Computed values

formula	space group	case	method	remark	theoretical band gap [eV]	observed
CoInNi	P3m1	(0001) biaxial strain, ε = +2%	LAK	-	0.00	-
CdVN2	R-3m	-	r2SCAN meta-GGA	-	0.00	-
CPb$_2$Si	Pmm2	-	SCAN	-	0.00	-
Fe$_2$MnNi$_9$	P-3m1	uniaxial strain ε = +1.5% along [1-100]	revTPSS	-	0.00	-
zinc-blende GeSi	F-43m	-	GFN1-xTB (tight binding)	-	0.34	Si0.5Ge0.5 (alloy, amorphous): optical gap 1.43 eV (film, hydrogenated a-Si,Ge:H, about 50 at.% Ge, magnetron sputtered, Tauc plot)
CdMgO$_6$Ti$_2$	R3	uniaxial strain ε = -1.2% along [1-100]	GGA-PBE	-	3.13	-
BrGe$_2$IP$_2$Sn$_2$	-	sheet	HSE06 hybrid DFT	-	1.38	-
AuAlSe2	Pmn21	+2.4% uniaxial strain along [100]	GW (G₀W₀@PBEsol)	doubtful: the k-points may have missed a band edge, or a crossing of bands	0.99	-
Au$_3$CsSe$_2$	P-3m1	(10-10) biaxial strain, ε = -1.5%	GW (G₀W₀@PBE)	-	1.90	-
AsBa$_2$O$_6$V	P4/mmm	lattice parameters set to Ba$_2$SbVO$_6$ values	r2SCAN meta-GGA	-	0.00	-
Hf$_2$N$_4$NbZr	Cmmm	uniaxial strain ε = +1.2% along [010]	GGA-PBEsol	-	0.00	-
Co$_4$TaW	F-43m	spin polarization neglected	r2SCAN+rVV10	-	0.00	-